Computed values

We ran GGA-PBE on the (110) surface of galena (PbS) (Fm-3m) (12.5 Å film) (remark: doubtful: it includes the strain energy of another functional's geometry) and found that its surface energy is 0.4 J/m².